compound; system; functional; remark; result
clean (110) surface of tungsten; "isopropoxodimethylaluminium adsorbed on a full inhibitor layer of butanethiol (bound by BuSH → C4H9S* + ½ H2; 6.1 per nm²), less one molecule per cell,, surface cell area 1.48 nm², p = 10 Pa"; transition-state theory on rev-vdW-DF2//r²SCAN+rVV10; "not checked against measurements; the reference layer relaxed to a lower form; with estimated vibrations"; log10 of the equilibrium fractional coverage by the intact molecule, ignoring reactions (250 °C) -9.5
amorphous SiO2 with 4.1 OH per nm²; "H2 adsorbed on a full inhibitor layer of octylphosphonic acid (bound by OctPO3H2 + OH* → PC8H18O3* + H2O; 4.1 per nm²), 1.45 nm² cell, gas at 10 Pa"; transition-state theory on r²SCAN+rVV10; "this method missed its lab check on layers' densities and losses; one patch of a glass that a learned potential made; the reference surface relaxed to a lower form; the slab has a lower form"; log10 of the equilibrium fractional coverage by the intact molecule, ignoring reactions (250 °C) -8.6
pristine TiN(100); bis(ethylcyclopentadienyl)manganese adsorbed, surface cell area 1.16 nm², p = 10 Pa; transition-state theory on optB88-vdW//r²SCAN+rVV10; "not checked against measurements; crowded by its periodic images; the adsorbed molecule has a nearly broken bond; the gas's spin state is unsure"; log10 of the equilibrium fractional coverage by the intact molecule, ignoring reactions (250 °C) 0.0
bare Mo(110); "MoO2Br2 adsorbed on a full inhibitor layer of butanethiol (bound by BuSH → C4H9S* + ½ H2; 5.9 per nm²), 1.54 nm² cell, gas at 10 Pa"; transition-state theory on r²SCAN+rVV10; "not checked against measurements; it binds more strongly between the inhibitors; rates may be too high at low temperature; the adsorbed precursor is ionized, so this holds only at about one per cell; with estimated vibrations"; log10 of the equilibrium fractional coverage by the intact molecule, ignoring reactions (400 °C) -7.8
clean (0001) surface of ruthenium; "bis(ethylcyclopentadienyl)ruthenium adsorbed on a full inhibitor layer of CF3C2H4SH (bound by CF3C2H4SH → C3H4SF3* + ½ H2; 5.7 per nm²), less one molecule per cell,, surface cell area 1.57 nm², p = 10 Pa"; transition-state theory on rev-vdW-DF2//r²SCAN+rVV10; "not checked against measurements; the reference layer relaxed to a lower form; with estimated vibrations"; log10 of the equilibrium fractional coverage by the intact molecule, ignoring reactions (250 °C) -9.2
amorphous HfO2 with 6.7 OH/nm²; "(cyclopentadienyl)trimethoxohafnium adsorbed on a full inhibitor layer of (dimethylamino)trimethylsilane (bound by SiMe3(NMe2) + H* → SiC3H9* + C2H7N; 2.5 per nm²), surface cell area 1.19 nm², p = 10 Pa"; transition-state theory on optB88-vdW//r²SCAN+rVV10; "not checked against measurements; one patch of a glass that a learned potential made; with estimated vibrations"; log10 of the equilibrium fractional coverage by the intact molecule, ignoring reactions (250 °C) -4.2
Si0.5Ge0.5(100) with OH on each dimer's Si and H on its Ge, on alternate sides of the row; "HfCl4 adsorbed on a full inhibitor layer of (dimethylamino)trimethylsilane (bound by SiMe3(NMe2) + H* → SiC3H9* + C2H7N; 3.3 per nm²), less one molecule per cell,, surface cell area 1.22 nm², p = 10 Pa"; transition-state theory on rev-vdW-DF2//r²SCAN+rVV10; "not checked against measurements; one random arrangement of the alloy; with estimated vibrations"; log10 of the equilibrium fractional coverage by the intact molecule, ignoring reactions (250 °C) -5.3
clean (111) surface of platinum; (ethylcyclopentadienyl)(pyrrolyl)ruthenium adsorbed, surface cell area 1.07 nm², p = 10 Pa; transition-state theory on rev-vdW-DF2//r²SCAN+rVV10; "this method missed its lab check on desorption; a lower, reacted state exists; its electronic state is in doubt"; log10 of the equilibrium fractional coverage by the intact molecule, ignoring reactions (250 °C) 0.0
clean (100) surface of copper; "tetrakis(dimethylamido)hafnium adsorbed on a full inhibitor layer of butanethiol (bound by BuSH → C4H9S* + ½ H2; 5.9 per nm²), surface cell area 1.01 nm², p = 10 Pa"; transition-state theory on rev-vdW-DF2//r²SCAN+rVV10; "not checked against measurements; with estimated vibrations"; log10 of the equilibrium fractional coverage by the intact molecule, ignoring reactions (250 °C) -10.2
amorphous WO3 with 4.1 OH per nm² (a model of tungsten's native oxide); "MoCl5 adsorbed on a full inhibitor layer of acetic acid (bound by AcOH + OH* → C2H3O2* + H2O; 3.4 per nm²), less one molecule per cell,, 1.46 nm² cell, gas at 10 Pa"; transition-state theory on HSE06-D3(BJ)//r²SCAN+rVV10; "not checked against measurements; one patch of a glass that a learned potential made; with estimated vibrations"; log10 of the equilibrium fractional coverage by the intact molecule, ignoring reactions (400 °C) -4.8
amorphous Al2O3 with 7.2 OH per nm²; "Mo(CO)6 adsorbed on a full inhibitor layer of octylphosphonic acid (bound by OctPO3H2 → OctPO3H2*; 4.5 per nm²), less one molecule per cell,, 1.11 nm² cell, gas at 10 Pa"; transition-state theory on rev-vdW-DF2//r²SCAN+rVV10; "not checked against measurements; one patch of a glass that a learned potential made; the reference layer relaxed to a lower form; the slab has a lower form; with estimated vibrations"; log10 of the equilibrium fractional coverage by the intact molecule, ignoring reactions (250 °C) -8.4
bare CoSi2(111) slab with a Si-Co-Si top trilayer; "HfCl4 adsorbed on a full inhibitor layer of aniline (bound by aniline → C6H6N* + H*; 3.6 per nm²), surface cell area 1.10 nm², p = 10 Pa"; transition-state theory on optB88-vdW//r²SCAN+rVV10; "not checked against measurements; with estimated vibrations"; log10 of the equilibrium fractional coverage by the intact molecule, ignoring reactions (250 °C) -6.9
Si(100)-(2×1) with one Si–NH2 and one Si–H per dimer and all Si–NH2 sites along the same edge of the row; MoCl5 adsorbed, surface cell area 1.18 nm², p = 10 Pa; transition-state theory on optB88-vdW//r²SCAN+rVV10; "not checked against measurements; includes a rearrangement of the surface; the adsorbed molecule has a nearly broken bond"; log10 of the equilibrium fractional coverage by the intact molecule, ignoring reactions (250 °C) 0.0
hydroxylated rutile SnO2(110) surface, terminal OH density 4.7 nm⁻² and bridging OH density 4.7 nm⁻²; "tricarbonyl(trimethylenemethane)ruthenium adsorbed on a full inhibitor layer of (dimethylamino)trimethylsilane (bound by SiMe3(NMe2) + H* → SiC3H9* + C2H7N; 2.3 per nm²), surface cell area 1.29 nm², p = 10 Pa"; transition-state theory on r²SCAN+rVV10; "not checked against measurements; sensitive to the slab's thickness; with estimated vibrations"; log10 of the equilibrium fractional coverage by the intact molecule, ignoring reactions (250 °C) -10.6
disordered RuO2/Ru(0001) with 3.8 OH nm⁻², a stand-in for ruthenium's native oxide; MoO2Br2 adsorbed, surface cell area 1.57 nm², p = 10 Pa; transition-state theory on rev-vdW-DF2//r²SCAN+rVV10; "not checked against measurements; includes a change of the surface's moments; its electronic state is in doubt; one patch of a glass that a learned potential made; the adsorbed molecule has a nearly broken bond"; log10 of the equilibrium fractional coverage by the intact molecule, ignoring reactions (250 °C) -0.1